Calculated properties

Crystal & Space group & System & Method & Surface energy [J/m²] \\
\hline
monoclinic MoO6Y2(241) & - & - & r2SCAN meta-GGA & 1.0 \\
Ag2Au5 & C2/c & (31-2) surface & r2SCAN meta-GGA & 0.9 \\
trigonal AgF6LiTi(10-10) & P321 & - & r2SCAN meta-GGA & 0.3 \\
L12 Ni3Pt & Pm-3m & (111) surface & r2SCAN meta-GGA & 1.9 \\